Computed values

r2SCAN run on orthorhombic intermetallic Ca3Mg2In3 (010) in Immm, no. 71, film thickness 4.9 Å (remark: doubtful) finished: density of states within about 0.2 eV of the Fermi level = 0.347 states/eV per atom
HSE06 run on orthorhombic intermetallic IrRh3 (110) in Pmmm, no. 47, film thickness 10.9 Å finished: theoretical band gap = 0.0 eV